DFT-PBEsol predicts that HgZn4Te5 (Cm) has a lattice constant a of 7.518 Å, a b lattice parameter of 4.342 Å and a c-axis lattice parameter of 17.95 Å.
DFT-PBEsol gives a (100) thin film of CrB (~9 Å thick) a lattice constant a of 2.894 Å, a b lattice parameter of 7.773 Å, a mean nearest-neighbor separation of 1.931 Å and a height difference Δz between the highest and lowest atoms of 7.214 Å.
DFT-r2SCAN predicts that KCrSeTe (R3m) has a lattice constant a of 3.989 Å and a c-axis lattice parameter of 23.08 Å.
DFT-r2SCAN predicts that Al substituting for Ga in Ti2GaC (R3m) (14.3% Al) has a lattice constant a of 3.058 Å, a c-axis lattice parameter of 20.27 Å, an average bond length at the dopant site (13 nearest neighbors) of 2.977 Å and a relative change in mean atomic volume of 0.251 %.
DFT-HSE06 predicts that an Ag atom occupying a Cu lattice site in Pt2CuS4 (P2/m) (25% Ag doping) has a lattice constant a of 6.241 Å, a b lattice parameter of 6.992 Å, a c-axis lattice parameter of 6.586 Å, an average bond length at the dopant site (4 nearest neighbors) of 2.505 Å and a relative change in mean atomic volume of 2.227 %.
DFT-r2SCAN gives a 2D sheet of LaH2Cl a lattice constant a of 4.015 Å and a height difference Δz between the highest and lowest atoms of 7.109 Å.
DFT-PBEsol gives a Rh atom occupying a Co lattice site (14-fold site) in Fe2CoPd (P4/mmm) (16.7% Rh doping) a lattice constant a of 2.721 Å, a c-axis lattice parameter of 19.96 Å, an average bond length at the dopant site (14 nearest neighbors) of 2.639 Å and a relative change in mean atomic volume of 1.530 %.
DFT-r2SCAN predicts that MgY2Au (P4/mmm) has a lattice constant a of 3.690 Å, a c-axis lattice parameter of 7.375 Å, a theoretical density of 6.600 g/cm^3, a mean nearest-neighbor separation of 3.153 Å and a minimum nearest-neighbour distance of 3.108 Å.
DFT-PBEsol gives NbTaSi3C5 (P3m1) a lattice constant a of 3.168 Å and a c-axis lattice parameter of 13.53 Å.
DFT-r2SCAN gives a P atom occupying a Ge lattice site in Y2GeO5 (C2/c) (1-in-4 replacement) a lattice constant a of 14.73 Å, a b lattice parameter of 6.852 Å, a c-axis lattice parameter of 10.57 Å, an average bond length at the dopant site (4 nearest neighbors) of 1.547 Å and a relative change in mean atomic volume of 0.288 %.
DFT-r2SCAN gives Si6CGe5 (Pm) a lattice constant a of 6.561 Å, a b lattice parameter of 3.789 Å and a c-axis lattice parameter of 9.265 Å.
DFT-r2SCAN predicts that InGaAl2P4 (I-4) has a lattice constant a of 5.573 Å and a c-axis lattice parameter of 11.15 Å.